DFT results

At the DFT-PBE level, a sheet of As4Se3S3 (remark: doubtful) shows an a-axis lattice constant of 4.534 Å.
According to DFT-PBE, Rb2PtCl4 (space group P4/mmm) has a volume of 32.3 A^3/atom.
According to PET-OMAD-S+D3(BJ) (machine-learned potential), a 2D form of platinum selenide (PtSe₂) (remark: without LO-TO splitting) has a highest-frequency Γ mode without LO–TO splitting of 240 cm^-1.
According to LDA+U, rhombohedral zinc tin oxide (ZnSnO₃) (space group #155) has a volume of 11.1 A^3/atom.